- W-for-Si substitution at the (114)[1-10] symmetric tilt grain boundary in MoSi2 with the C11b structure, substituting for Si 2.6 Å from the boundary plane, one solute atom per 0.81 nm²: r²SCAN (remark: not checked against measurements) impurity segregation energy with respect to a substitutional lattice site in bulk MoSi2 (negative if bound) -0.89 eV